Computed values

Calculations on TaTe4 (tantalum tetratelluride) (space group P4/mcc) with PBE yield a bulk modulus of 32 GPa.
In the lab, Pd (Fm-3m) shows a bulk modulus of 180.8 GPa (300 K). With LDA, we obtain for Pd (palladium) (space group Fm-3m) a bulk modulus of 226 GPa.
With SCAN, we obtain for AlBAs2 (space group R3m) a calculated band gap of 0.77 eV.
With PBEsol, we obtain for the indium gallium arsenide In2GaAs3 (space group I-4m2) a formation energy of -0.22 eV per atom.
With AM05, we obtain for the platinum germanide Pt2Ge (space group P63/mmc) a calculated band gap of 0.00 eV.
Calculations on alpha-magnesium antimonide with r²SCAN (remark: without LO-TO splitting) yield a highest zone-center phonon frequency of 251 cm⁻¹.
Calculations on the zirconium vanadium nitride ZrVN2 (space group P-6m2) with PBE yield a bulk modulus of 264 GPa.
Experimentally, CdSnO3 (perovskite type, Pnma) has a density of 7.615 g/cm³ (X-ray cell volume). Calculations on CdSnO3 (cadmium metastannate) (space group C2/m) with PBEsol yield a density of 6.802 g/cm³, a mean distance to the nearest neighbour of 2.052 Å, a lattice constant a of 11.89 Å, a lattice constant b of 3.244 Å, a lattice constant c of 7.376 Å and a β of the conventional cell of 106.7 °.
Calculations on beta-BiPd (+1% biaxial strain parallel to (001)) with r²SCAN yield a density of states within about 0.4 eV of the Fermi level of 0.451 states/eV per atom.
With PBEsol, we obtain for the hafnium zirconium hydride HfZrH4 (space group R-3m) a calculated band gap of 0.00 eV.
Calculations on HgMnSSe (space group P3m1) with PBE (remark: not the ground state) yield a largest spin moment on one atom of 4.198 μB.
Calculations on Pd2GeSi (space group Pmc21) with SevenNet-0 (machine-learned potential) yield a volume of 15.7 Å³ per atom.
Calculations on Ga5P3As2 (space group R3m) with PBEsol yield a mean electron effective mass of 0.12 electron masses.
Calculations on CdZnS2 (space group P3m1) (+0.75% uniaxial strain along [1-100]) with PBE (remark: doubtful) yield a static dielectric constant of 9.9.
Measurements on unstrained GeO2 (rutile structure, P42/mnm) find a bulk modulus of 257.6 GPa (298 K, adiabatic). Calculations on GeO2 (germanium dioxide) (space group P42/mnm) (at the lattice parameters of TiO2) with MACE-MPA-0+D3(BJ) (machine-learned potential) yield a bulk modulus of 127 GPa.
Calculations on the scandium indium aluminum nitride Sc3In2Al3N8 (space group Cm) with vdW-DF2 (remark: doubtful: it includes the strain energy of another functional's geometry) yield a formation energy of -1.14 eV per atom.
With PBEsol, we obtain for CoNi2GeSi2 (space group Pm) a lattice constant a of 4.728 Å, a lattice constant b of 3.202 Å, a lattice constant c of 9.249 Å, a density of 7.236 g/cm³, a mean distance to the nearest neighbour of 2.329 Å and a β of the conventional cell of 90.02 °.
Calculations on In2AlAs2Sb (space group Imm2) with HSE06 yield a calculated band gap of 0.60 eV.
Calculations on K2TeCl3I3 (space group R3m) with PBEsol yield a volume of 37.3 Å³ per atom.
With PBE, we obtain for a 2D sheet of Bi2SeTe2 a lattice constant a of 4.349 Å, a mean distance to the nearest neighbour of 3.045 Å, a height between the outermost atoms of 7.438 Å, a shortest distance from Bi to its first shell of neighbours of 2.906 Å and a longest distance from Bi to its first shell of neighbours of 3.278 Å.
Calculations on Ni2GeO4 (space group Fd-3m) (+1.5% biaxial strain in the (001) plane, other dimensions held) with r²SCAN (remark: doubtful) yield an energy relative to the unstrained cell of 5.761 meV/atom.
With r²SCAN, we obtain for D023 hafnium trialuminide (+2% biaxial strain parallel to (110)) a strain normal to the (110) plane of -0.629 %.
With MACE-MPA-0 (machine-learned potential), we obtain for BAl3N4 (space group P-43m) a formation energy of -1.18 eV per atom.
Calculations on the Dy-Pt-Bi compound DyPtBi (space group F-43m) (-0.5% biaxial strain parallel to (001)) with PBE (remark: doubtful: the cells may be in different spin or electronic states, so their differences needn't come from the stated change) yield a strain normal to the (001) plane of 0.763 %.